Computed values

Pd on Zr's site in monoclinic ZrO2 (P21/c) (charge +1, spin 1/2, about C1 symmetry, nucleus: O with 3 Zr at 2.05 to 2.21 Å, 2.76 Å from the atom with the most spin) was studied in r2SCAN on HSE06 geometries (remark: a lower, rearranged state exists), where its net spin on the atom (in its Voronoi cell) equals 0.063 electrons.
Within r2SCAN on HSE06 geometries, a Se substitutional on C (Se(C)) in 4H-SiC (P63mc) (4H polytype, charge +1, spin 1/2, on the hexagonal site of C, about Cs symmetry, nucleus: Si with 3 C at 1.84 Å and 1 Se at 2.35 Å, with the most spin) is found to have a net spin on the atom (in its Voronoi cell) of 0.256 electrons.
An As substitutional on N complexed with a Mn substitutional on Ga (As(N)–Mn(Ga)) in GaN (charge +2, spin 1, about C3v symmetry, nucleus: Mn with 3 N at 1.80 to 1.81 Å and 1 As at 2.23 Å, part of the defect and with the most spin) was studied in PBEsol on HSE06 geometries, where its net spin on the atom (in its Voronoi cell) equals 1.840 electrons.
Within DD-PBE0 on HSE06 geometries, substitutional Pt complexed with interstitial Li (Pt(Si)–Li(i)) in Si (charge 0, spin 1/2, about C1 symmetry, nucleus: Pt with 4 Si at 2.34 to 2.36 Å and 1 Li at 2.50 Å, part of the defect and with the most spin) (remark: the ground state is unsure) is found to have a net spin on the atom (in its Voronoi cell) of 0.217 electrons.
Within hybrid DFT (HSE06), a Hf substitutional on Al complexed with a Hf substitutional on Al (Hf(Al)–Hf(Al)) in AlN (charge -1, spin 1/2, about Cs symmetry, nucleus: Hf with 5 N at 2.04 to 2.93 Å, part of the defect and with the most spin, mean of 2 alike) is found to have a net spin on the atom (in its Voronoi cell) of 0.250 electrons, a net s spin on the atom (in its PAW sphere) of 0.001 electrons, a net p spin on the atom (in its PAW sphere) of 0.004 electrons and a net d spin on the atom (in its PAW sphere) of 0.173 electrons.
Within r2SCAN on HSE06 geometries, a Pd substitutional on Sn (Pd(Sn)) in rutile SnO2 (charge -1, spin 1/2, about C2h symmetry, nucleus: Sn with 6 O at 1.99 to 2.08 Å, 3.72 Å from the atom with the most spin, mean of 2 alike) is found to have a net spin on the atom (in its Voronoi cell) of 0.003 electrons.
A Mg substitutional on Al complexed with a Si substitutional on Al (Mg(Al)–Si(Al)) in alpha-Al2O3 (charge +1, spin 1/2, about C1 symmetry, nucleus: Si with 6 O at 1.76 to 1.89 Å, part of the defect, 5.56 Å from the atom with the most spin) was studied in DD-PBE0 on HSE06 geometries, where its net spin on the atom (in its Voronoi cell) equals 0.000 electrons.
Within hybrid DFT (HSE06), a Si substitutional on Hf complexed with an Y substitutional on Hf (Si(Hf)–Y(Hf)) in orthorhombic HfO2 (Pca21) (charge 0, spin 1/2, about C1 symmetry, nucleus: Hf with 7 O at 1.99 to 2.24 Å, 1.99 Å from the atom with the most spin) (remark: a lower, rearranged state exists; the electron may be partly the host's own) is found to have a net spin on the atom (in its Voronoi cell) of -0.015 electrons, a net s spin on the atom (in its PAW sphere) of -0.001 electrons, a net p spin on the atom (in its PAW sphere) of -0.001 electrons and a net d spin on the atom (in its PAW sphere) of -0.014 electrons.
Within hybrid DFT (HSE06), the C–vacancy pair (C(Ge)–V(Ge)) in Ge (at the measured lattice, charge -1, spin 1/2, about Cs symmetry, nucleus: Ge with 4 Ge at 2.45 to 2.46 Å, 5.81 Å from the atom with the most spin) (remark: sensitive to the k-mesh) is found to have a net spin on the atom (in its Voronoi cell) of 0.013 electrons, a net s spin on the atom (in its PAW sphere) of 0.001 electrons and a net p spin on the atom (in its PAW sphere) of 0.007 electrons.
A Pt substitutional on In (Pt(In)) in InP (charge +1, spin 1, about Cs symmetry, nucleus: P with 1 Pt at 2.35 Å and 3 In at 2.59 to 2.63 Å, 2.35 Å from the atom with the most spin, mean of 2 alike) was studied in hybrid DFT (HSE06) (remark: the ground state is unsure), where its net spin on the atom (in its Voronoi cell) equals 0.210 electrons, its net s spin on the atom (in its PAW sphere) equals 0.009 electrons, its net p spin on the atom (in its PAW sphere) equals 0.098 electrons and its net d spin on the atom (in its PAW sphere) equals 0.005 electrons.
Si on Ge's site next to a vacancy of Ge in rutile GeO2 (P42/mnm) (charge -3, spin 1/2, about C1 symmetry, nucleus: Si with 6 O at 1.76 to 1.81 Å, part of the defect, 1.8 Å from the atom with the most spin) was studied in PBEsol on HSE06 geometries, where its net spin on the atom (in its Voronoi cell) equals -0.007 electrons.
Within PBEsol on HSE06 geometries, Au on Si's site in zinc-blende SiGe (F-43m) (an ordered alloy, charge +1, spin 1, about C1 symmetry, nucleus: Ge with 3 Si at 2.39 to 2.40 Å and 1 Au at 2.50 Å, 2.5 Å from the atom with the most spin) (remark: the ground state is unsure) is found to have a net spin on the atom (in its Voronoi cell) of 0.192 electrons.
An Al substitutional on Zr complexed with an O monovacancy (Al(Zr)–V(O)) in HfZrO4 (Pc) (polar orthorhombic phase, Hf and Zr in alternate (001) planes, charge 0, spin 1/2, on the O site with 2 Hf and 2 Zr at a mean 2.19 Å, about C1 symmetry, nucleus: Hf with 6 O at 2.03 to 2.25 Å, 3.44 Å from the atom with the most spin) was studied in PBEsol on HSE06 geometries, where its net spin on the atom (in its Voronoi cell) equals 0.126 electrons.
Within hybrid DFT (HSE06), a F substitutional on O complexed with a F substitutional on O (F(O)–F(O)) in C-type Y2O3 (charge +1, spin 1/2, about C1 symmetry, nucleus: F with 4 Y at 2.28 to 2.49 Å, part of the defect, 2.32 Å from the atom with the most spin) (remark: this charge is never the stable one) is found to have a net spin on the atom (in its Voronoi cell) of 0.095 electrons, a net s spin on the atom (in its PAW sphere) of 0.002 electrons and a net p spin on the atom (in its PAW sphere) of 0.010 electrons.
A Se substitutional on As complexed with interstitial H (Se(As)–H(i)) in GaAs (charge +1, spin 1/2, about C3v symmetry, nucleus: Ga with 4 As at 2.44 to 2.45 Å, 5.86 Å from the atom with the most spin, mean of 3 alike) was studied in hybrid DFT (HSE06) (remark: this charge is never the stable one), where its net spin on the atom (in its Voronoi cell) equals 0.007 electrons, its net s spin on the atom (in its PAW sphere) equals 0.002 electrons and its net p spin on the atom (in its PAW sphere) equals 0.005 electrons.
A Re substitutional on Si (Re(Si)) in β-Si3N4 (charge +1, spin 1, about Cs symmetry, nucleus: Si with 4 N at 1.73 to 1.76 Å, 3.25 Å from the atom with the most spin, mean of 2 alike) was studied in PBEsol on HSE06 geometries, where its net spin on the atom (in its Voronoi cell) equals 0.017 electrons.
A Hf substitutional on La complexed with an Y substitutional on La (Hf(La)–Y(La)) in hexagonal La2O3 (P-3m1) (charge 0, spin 1/2, about C1 symmetry, nucleus: La with 7 O at 2.37 to 3.11 Å, 3.62 Å from the atom with the most spin) was studied in r2SCAN on HSE06 geometries, where its net spin on the atom (in its Voronoi cell) equals 0.131 electrons.